Calculated properties

* IrSn4 (P3121), (10-10) surface: DFT-r2SCAN specific surface energy 0.84 J/m^2
* Nb3Ge (triniobium germanide) (P1), (100) surface plane: DFT-r2SCAN specific surface energy 2.03 J/m^2
* K2Ge2SiO7 (P2_1), (101) surface plane: r²SCAN+rVV10 specific surface energy 0.82 J/m^2
* Ni8PdPt3Ir4O32 (Pmm2), (100) surface: DFT-r2SCAN specific surface energy 1.32 J/m^2
* orthorhombic yttrium molybdate (Pbcn), (100) surface plane: DFT-r2SCAN specific surface energy 0.38 J/m^2
* iron cobalt germanide FeCoGe2 (P2_1), (010) surface plane: DFT-r2SCAN specific surface energy 1.23 J/m^2
* intermetallic YNiSn3 (I4/mmm), (110) surface plane, NSP calculation: DFT-r2SCAN specific surface energy 0.87 J/m^2
* Y3W2SbO12 (P2), (21-1) surface plane: DFT-r2SCAN specific surface energy 0.84 J/m^2
* hafnium manganese arsenide HfMnAs2 (P-3m1), (10-10) surface plane: DFT-r2SCAN specific surface energy 1.10 J/m^2
* Ba2SrLaRu2Nb2O12 (P4_2/nnm), (111) surface plane: DFT-r2SCAN specific surface energy 1.28 J/m^2
* Sc3Ni6Al2 (Im-3m), (310) surface, no spin: DFT-r2SCAN specific surface energy 2.06 J/m^2
* intermetallic MoBe2 (P6_3/mmc), (11-20) surface plane: DFT-r2SCAN specific surface energy 3.33 J/m^2
* intermetallic Ni3Ga2Al (P6/mmm), (10-10) surface plane, NSP calculation: DFT-r2SCAN specific surface energy 1.83 J/m^2
* B14As3P11 (P3m1), (11-20) surface plane: r²SCAN+rVV10 specific surface energy 1.77 J/m^2
* Ga2Al2GeSb2Te (C2), (001) surface: r²SCAN+rVV10 specific surface energy 0.77 J/m^2
* LiBiTeI2 (P3m1), (0001) surface plane, alternate slab termination: r²SCAN+rVV10 specific surface energy 0.13 J/m^2
* hexagonal tungsten monocarbide (P-6m2), (30-31) surface plane: DFT-r2SCAN specific surface energy 4.00 J/m^2 [observed: WC (P-6m2): mean surface energy = 2.8 J/m²]
* 211 MAX phase chromium aluminium carbide, (20-23) surface plane: DFT-r2SCAN specific surface energy 2.16 J/m^2
* potassium barium lutetium hydride KBaLuH6 (P-6m2), (11-22) surface plane: r²SCAN+rVV10 specific surface energy 0.58 J/m^2
* TiSb2 (titanium diantimonide) (Pnnm), (011) surface plane: r²SCAN+rVV10 specific surface energy 0.98 J/m^2
* Cr2B (dichromium boride) (Fddd), (011) surface plane: DFT-r2SCAN specific surface energy 3.09 J/m^2
* chalcopyrite lithium gallium ditelluride (I-42d), (110) surface plane: DFT-r2SCAN specific surface energy 0.33 J/m^2
* HfV2O7 (hafnium vanadate) (C2/c), (010) surface plane: DFT-r2SCAN specific surface energy 0.37 J/m^2
* copper beryllium aluminum oxide CuBe3AlO5 (R-3m), (11-23) surface plane: DFT-r2SCAN (remark: may be polar) specific surface energy 1.71 J/m^2
* BeAlB3O7 (C222_1), (110) surface plane: DFT-r2SCAN specific surface energy 1.31 J/m^2
* intermetallic BaCu2Ga (R-3m), (11-26) surface plane: DFT-PBEsol specific surface energy 0.88 J/m^2
* magnesium zinc selenide MgZn3Se4 (P-43m), (331) surface plane: DFT-r2SCAN specific surface energy 0.59 J/m^2
* Sb8Te3 (R-3m), (01-15) surface: r²SCAN+D4 specific surface energy 0.44 J/m^2
* Al2SbAs (Pmn2_1), (100) surface plane: r²SCAN+rVV10 specific surface energy 0.72 J/m^2
* Hg4Ti2Te3S (P-3m1), (0001) surface: DFT-r2SCAN specific surface energy 0.08 J/m^2
* Zn2GaGeSiAs5 (C2221), (130) surface: r²SCAN+rVV10 specific surface energy 0.89 J/m^2
* lithium niobium iron silicide LiNbFeSi (F-43m), (331) surface plane, NSP calculation: DFT-r2SCAN (remark: may be polar) specific surface energy 2.17 J/m^2